First-principles data

According to LDA, Au3Sn2Bi2 [C2/m, monoclinic] has a density of electronic states g(E) within roughly 0.4 eV on either side of the Fermi level of 0.400 states/eV per atom.
According to LDA, Mg substituting for Mn in Mn2Al [I4/mmm] (1 in 18) (remark: doubtful: the average over energy may be far from the value at the Fermi level itself, and can even change the other way) has a density of electronic states g(E) within roughly 0.4 eV on either side of the Fermi level of 0.907 states/eV per atom.
At the r2SCAN level, Sn4Ge3C [P-43m, cubic] shows a density of electronic states g(E) within roughly 0.4 eV on either side of the Fermi level of 0.126 states/eV per atom and a mixing enthalpy with respect to F-43m SnC and F-43m SnGe of 158.6 meV/atom.
At the HSE12s level, gallium incorporated on the molybdenum sublattice (6-fold site) in Mo3B2 [P4/mbm, tetragonal] (site fraction 1/18) shows a density of electronic states g(E) within roughly 0.4 eV on either side of the Fermi level of 0.375 states/eV per atom.
At the r2SCAN level, scandium incorporated on the titanium sublattice in Mg2TiGa [P4/mmm, tetragonal] (site fraction 1/8) shows a density of electronic states g(E) within roughly 0.4 eV on either side of the Fermi level of 0.515 states/eV per atom.
At the PBEsol level, aluminum incorporated on the tin sublattice (site 2 of 3) in CaNb6Sn6 [P6/mmm, hexagonal] (site fraction 1/18) shows a density of electronic states g(E) within roughly 0.4 eV on either side of the Fermi level of 0.557 states/eV per atom.
According to r2SCAN+SOC, NbSe2 [P63/mmc, hexagonal] has a density of electronic states g(E) within roughly 0.4 eV on either side of the Fermi level of 0.607 states/eV per atom.
At the r2SCAN level, N substituting for C in Hf2Ru6C [Fm-3m] (1 in 4) shows a density of electronic states g(E) within roughly 0.4 eV on either side of the Fermi level of 0.884 states/eV per atom.
At the r2SCAN level, bismuth incorporated on the palladium sublattice in L12 PdCu3 (site fraction 1/8) shows a density of electronic states g(E) within roughly 0.4 eV on either side of the Fermi level of 0.291 states/eV per atom.
According to AM05, a neutral copper vacancy defect in CuAl2O4 spinel (simulation box of 28 atoms) has a density of electronic states g(E) within roughly 0.4 eV on either side of the Fermi level of 0.482 states/eV per atom, a spin polarisation in the vicinity of the Fermi level of -67.43 %, a total spin magnetic moment of the cell of 5 μ_B and a largest local magnetic moment (spin contribution) of 0.769 μ_B.
At the r2SCAN+rVV10+SOC level, Hf2Zr2S5Te3 [P1, triclinic] shows a density of electronic states g(E) within roughly 0.4 eV on either side of the Fermi level of 0.171 states/eV per atom.
According to r2SCAN+SOC, a neutral Ti-on-Ir antisite in Ti3Ir2Ga3 [P-62m] (24-atom cell) has a density of electronic states g(E) within roughly 0.4 eV on either side of the Fermi level of 0.637 states/eV per atom.
According to PBEsol, V substituting for Fe in L12 Fe3Pt [Pm-3m] (1 in 24) (remark: doubtful) has a density of electronic states g(E) within roughly 0.4 eV on either side of the Fermi level of 1.216 states/eV per atom, a spin polarisation in the vicinity of the Fermi level of -23.75 %, a total spin magnetic moment of the cell of 58.2 μ_B and a largest local magnetic moment (spin contribution) of 2.650 μ_B.
According to r2SCAN, MnAl2Si [P63/mmc, hexagonal] has a density of electronic states g(E) within roughly 0.4 eV on either side of the Fermi level of 0.447 states/eV per atom.
At the OFR2 level, AgCu2BiSe4 [Fmm2, orthorhombic] shows a density of electronic states g(E) within roughly 0.4 eV on either side of the Fermi level of 0.608 states/eV per atom.
According to optPBE-vdW, Zr8Fe3Pt [C222, orthorhombic] has a density of electronic states g(E) within roughly 0.4 eV on either side of the Fermi level of 1.137 states/eV per atom.
At the BEEF-vdW level, Bi substituting for Sb (5-fold site) in La2ZrRh4Sb3 [P-4m2] (1 in 9) shows a density of electronic states g(E) within roughly 0.4 eV on either side of the Fermi level of 0.760 states/eV per atom.
According to r2SCAN, a neutral copper vacancy defect in Mg3Y2Cu [R-3m, rhombohedral] (simulation box of 24 atoms) has a density of electronic states g(E) within roughly 0.4 eV on either side of the Fermi level of 0.845 states/eV per atom.
According to r2SCAN+SOC, neutral nitrogen at an interstitial site in Ta4Nb2C3 [P31m, trigonal] (simulation box of 27 atoms) has a density of electronic states g(E) within roughly 0.4 eV on either side of the Fermi level of 0.317 states/eV per atom.
According to HSE06, gold incorporated on the platinum sublattice (site 1 of 4) in Pt9Zn2Sn [P4/mmm, tetragonal] (site fraction 1/18) has a density of electronic states g(E) within roughly 0.4 eV on either side of the Fermi level of 0.493 states/eV per atom.
At the PBEsol level, KReCl5F [I4mm] shows a density of electronic states g(E) within roughly 0.4 eV on either side of the Fermi level of 0.504 states/eV per atom, a spin polarisation in the vicinity of the Fermi level of 94.63 % and a largest local magnetic moment (spin contribution) of 1.405 μ_B.
At the LDA level, Ru substituting for Mn in MnSn2 [I4/mcm] (25% Ru) shows a density of electronic states g(E) within roughly 0.4 eV on either side of the Fermi level of 0.585 states/eV per atom, a spin polarisation in the vicinity of the Fermi level of -23.31 %, a total spin magnetic moment of the cell of 6.87 μ_B and a largest local magnetic moment (spin contribution) of 2.885 μ_B.
According to r2SCAN, Hf4MnRh3 [P4/mmm] has a density of electronic states g(E) within roughly 0.4 eV on either side of the Fermi level of 0.609 states/eV per atom.
According to r2SCAN, I substituting for Te in Y2TeSe [P4mm] (1 in 8) has a density of electronic states g(E) within roughly 0.4 eV on either side of the Fermi level of 0.476 states/eV per atom.
At the PBEsol level, a neutral antimony-on-nickel antisite in TmNiSb [F-43m, cubic] (simulation box of 24 atoms) shows a density of electronic states g(E) within roughly 0.4 eV on either side of the Fermi level of 2.418 states/eV per atom, a spin polarisation in the vicinity of the Fermi level of -89.99 % and a largest local magnetic moment (spin contribution) of 1.464 μ_B.
At the LDA level, Ca2Sr6NiPd [Amm2, orthorhombic] shows a density of electronic states g(E) within roughly 0.4 eV on either side of the Fermi level of 0.600 states/eV per atom and a mixing enthalpy with respect to I4mm CaSr3Pd and I4mm CaSr3Ni of 0.034 meV/atom.
At the HSE06 level, a neutral N interstitial in Sr8PtBi5 [I-4] (28-atom cell) shows a density of electronic states g(E) within roughly 0.4 eV on either side of the Fermi level of 0.129 states/eV per atom.
According to r2SCAN+SOC, a neutral aluminum-on-lanthanum antisite in La6Al2O [Fm-3m, cubic] (simulation box of 36 atoms) has a density of electronic states g(E) within roughly 0.4 eV on either side of the Fermi level of 0.932 states/eV per atom.
According to optPBE-vdW, Sr2Pt3ZnGe4 [P-4m2, tetragonal] has a density of electronic states g(E) within roughly 0.4 eV on either side of the Fermi level of 0.432 states/eV per atom.
According to PBEsol, a neutral molybdenum-on-niobium antisite in NbMo7 [R-3m, rhombohedral] (simulation box of 32 atoms) has a density of electronic states g(E) within roughly 0.4 eV on either side of the Fermi level of 0.581 states/eV per atom.
According to LDA, magnesium incorporated on the copper sublattice in Cu2HgGeS2Te2 [Fmm2, orthorhombic] (site fraction 1/8) has a density of electronic states g(E) within roughly 0.4 eV on either side of the Fermi level of 0.156 states/eV per atom.
At the HSE06 level, phosphorus incorporated on the arsenic sublattice (next to 3 Mo and 1 Nb) in MoNbAs3 [C2/m, monoclinic] (site fraction 1/18) shows a density of electronic states g(E) within roughly 0.4 eV on either side of the Fermi level of 0.335 states/eV per atom.